Task: estimate the DFT-PBE result for Pb7S4Se3 (space group R-3m) (R-3m order with 43% unlike pairs).
Answer: energy relative to the R-3m order with 29% unlike pairs 0.046 meV/atom

Q: What does SCAN give for Sc4Al3N7 (space group R-3m) (R-3m order with 43% unlike pairs) (remark: doubtful: it includes the strain energy of another functional's geometry)?
A: The energy relative to the R-3m order with 29% unlike pairs is -3.514 meV/atom.